Simulation summary

Formula  Symmetry  Method  Remark  Result
LiB2N2H11  P21/c  r²SCAN+rVV10  -  EFG V_zz (Li) -0.24 ×10²¹ V/m²; Li-site field-gradient asymmetry parameter 0.27; unsigned quadrupole coupling constant (QCC) of Li 0.234 MHz; highest ν_NQR(Li) 0.118 MHz
La2NiAu3Ge4  P-4m2  r²SCAN  -  ΔE_f -0.62 eV/atom
C26H22N4O10Zn2  P-1  r²SCAN+rVV10  -  elastic modulus c45 9.5 GPa; elastic modulus c46 1.5 GPa; elastic modulus c56 -0.1 GPa
Zn2Ga3  C2/m  r²SCAN  -  N(E_F) 0.33 per eV per atom
Sm2Mn3Cu9P7  P-6  r²SCAN  metallic, and in good metals electrons carry most of the heat  Pugh's ratio B/G 1.98; longitudinal sound velocity v_L 5.33 km/s; shear-wave speed c_s 2.93 km/s; average sound velocity 3.27 km/s; T_D 400 K; minimum lattice thermal conductivity 1.1 W/m-K
C8H22Al2F2N2O8P2  P-1  r²SCAN+rVV10  -  effective mass of electrons 1.10 m_e
FeI2F2  Cmmm  r²SCAN+U+rVV10  -  Fe 3d orbital occupancy per atom 5.8; occupied Fe 3d band centre relative to E_F -6.61 eV; I 5p orbital occupancy per atom 5.0; occupied I 5p band centre relative to E_F -2.66 eV; F 2p orbital occupancy per atom 5.7; occupied F 2p band centre relative to E_F -4.16 eV
CuZnP  C2  r²SCAN  -  ΔE_f -0.14 eV/atom